Computed values

Mn3Pd12Ga in P4mm
functional: r²SCAN
remark: the magnetic order is undecided
largest site-resolved magnetic moment: 4.22 μ_B
magnetization: 0.25 T
spin polarization ratio at the Fermi energy (absolute value): 5 %
energy of the lowest non-ferromagnetic order relative to the ferromagnetic state: -30 meV per magnetic atom

Ti2S3 in C2/m
functional: r²SCAN+rVV10
remark: the magnetic order is undecided
largest site-resolved magnetic moment: 0.17 μ_B
magnetization: 0.00 T
spin polarization ratio at the Fermi energy (absolute value): 0.00 %
energy of the lowest non-ferromagnetic order relative to the ferromagnetic state: -1 meV per magnetic atom

Cu4Al7SbO16 in P2/m
functional: r²SCAN+U
remark: the magnetic order is undecided
largest site-resolved magnetic moment: 0.46 μ_B
magnetization: 0.08 T
spin polarization ratio at the Fermi energy (absolute value): 100 %
energy of the lowest non-ferromagnetic order relative to the ferromagnetic state: -1 meV per magnetic atom

LiBa2Sr in P4mm
functional: r²SCAN
largest site-resolved magnetic moment: 0.06 μ_B
magnetization: 0.01 T
spin polarization ratio at the Fermi energy (absolute value): 10 %